Simulation summary

Task: estimate the PBEsol result for CsF5RbSb (Amm2, no. 38) (+0.8% biaxial strain parallel to (100)).
Answer: strain energy 0.186 meV per atom and average in-plane stress (tensile positive) 0.180 GPa

Q: What does r2SCAN give for MgPb3Se2Te2 (R3m, no. 160) (+1% biaxial strain parallel to (10-10))?
A: The strain energy is 1.297 meV per atom and the average in-plane stress (tensile positive) is 0.681 GPa.

Task: estimate the rVV10 result for BeFH (I212121, no. 24) (-1% biaxial strain parallel to (100)).
Answer: strain energy 0.758 meV per atom and average in-plane stress (tensile positive) -0.721 GPa

Task: estimate the r2SCAN result for RuNi3Si8 (ruthenium nickel silicide) (Pm-3m, no. 221) (biaxially strained by +2.4% in the (001) plane, cell otherwise fixed) (remark: doubtful).
Answer: strain energy 15.62 meV per atom

Task: estimate the PBEsol result for SnGe7C2 (I-4m2) (-1% biaxial strain in the (100) plane).
Answer: strain energy 2.159 meV per atom and average in-plane stress (tensile positive) -1.700 GPa

Task: estimate the r2SCAN result for Bi2GeO5 (Cmc21, no. 36) (+3% biaxial strain parallel to (001)).
Answer: strain energy 13.70 meV per atom and average in-plane stress (tensile positive) 4.636 GPa

Q: What does Stillinger-Weber (force field) give for Cd2Hg2ZnS5 (cadmium mercury zinc sulfide) (R3m, no. 160) (biaxially strained by +1.5% in the (0001) plane, cell otherwise fixed)?
A: The strain energy is 5.548 meV per atom and the average in-plane stress (tensile positive) is 2.420 GPa.

Q: What does PBEsol give for In5GaAl2O12 (indium gallium aluminum oxide) (P1, no. 1) (biaxially strained by +3% in the (100) plane, cell otherwise fixed)?
A: The strain energy is 22.41 meV per atom and the average in-plane stress (tensile positive) is 9.491 GPa.

Q: What does r2SCAN give for BeSeTeZn (R3m, no. 160) (+4.5% [1-100] uniaxial strain)?
A: The strain energy is 12.81 meV per atom and the applied uniaxial stress (σ > 0 for tension) is 4.039 GPa.

Q: What does r2SCAN give for GePd2SiTi2 (R3m, no. 160) (+2.4% biaxial strain parallel to (0001))?
A: The strain energy is 16.84 meV per atom and the average in-plane stress (tensile positive) is 6.429 GPa.

Q: What does PBEsol+D3(BJ) give for AgSnGaF6 (silver tin gallium fluoride) (P3, no. 143) (+3% biaxial strain parallel to (0001)) (remark: doubtful: this method may have relaxed the cell to another structure than the given one)?
A: The strain energy is 6.407 meV per atom and the average in-plane stress (tensile positive) is 2.720 GPa.

Q: What does r2SCAN give for La2Ag2O5 (C2/m) (-1.5% biaxial strain in the (100) plane) (remark: doubtful)?
A: The strain energy is 4.706 meV per atom.

Q: What does SevenNet-0 (machine-learned potential) give for intermetallic ScRhZn4 (F-43m, no. 216) (-1.2% [001] uniaxial strain)?
A: The strain energy is 0.185 meV per atom and the applied uniaxial stress (σ > 0 for tension) is -0.316 GPa.

Task: estimate the rev-vdW-DF2 result for BaPbI (R-3m) (+1% uniaxial strain along [11-20]).
Answer: strain energy 0.290 meV per atom and applied uniaxial stress (σ > 0 for tension) 0.203 GPa

Task: estimate the SCAN+rVV10 result for SnWMoS6 (tin tungsten molybdenum sulfide) (Cm, no. 8) (+1% [010] uniaxial strain).
Answer: strain energy 1.103 meV per atom and applied uniaxial stress (σ > 0 for tension) 1.890 GPa

Task: estimate the r2SCAN result for Ga2S2Se (Cc, no. 9) (-1% biaxial strain parallel to (001)).
Answer: strain energy 1.042 meV per atom and average in-plane stress (tensile positive) -0.734 GPa

Q: What does GFN1-xTB (tight binding) give for β-N4Si3 (ε = -2.25% along [11-20], all other strain components zero)?
A: The strain energy is 5.771 meV per atom and the applied uniaxial stress (σ > 0 for tension) is -7.309 GPa.

Q: What does MEAM (force field) give for cubic AlN (F-43m, no. 216) (strained +2.4% in shear between [001] and [110])?
A: The strain energy is 1.835 meV per atom and the shear stress component is 2.360 GPa.

Task: estimate the LDA result for Al2NP (R3m) (-1.2% biaxial strain in the (0001) plane).
Answer: strain energy 3.052 meV per atom and average in-plane stress (tensile positive) -2.780 GPa

Q: What does PET-OMat-S (machine-learned potential) give for BeS2Se2Zn3 (Cmm2, no. 35) (+1% biaxial strain parallel to (001))?
A: The strain energy is 1.193 meV per atom and the average in-plane stress (tensile positive) is 0.931 GPa.

Q: What does r2SCAN+rVV10 give for α-OPb (+1.5% biaxial strain parallel to (110))?
A: The strain energy is 2.609 meV per atom and the average in-plane stress (tensile positive) is 1.361 GPa.

Q: What does PET-MAD-S 1.6 (machine-learned potential) give for wurtzite AlAs (P63mc) (+1.2% uniaxial strain along [0001])?
A: The strain energy is 1.317 meV per atom and the applied uniaxial stress (σ > 0 for tension) is 1.573 GPa.

Task: estimate the PBEsol result for Cd2I3Cl3 (C2) (+1% biaxial strain in the (001) plane).
Answer: strain energy 0.172 meV per atom and average in-plane stress (tensile positive) 0.065 GPa

Task: estimate the PBEsol result for LiBiOSe (P4/nmm) (-0.75% biaxial strain in the (001) plane).
Answer: strain energy 0.944 meV per atom and average in-plane stress (tensile positive) -1.163 GPa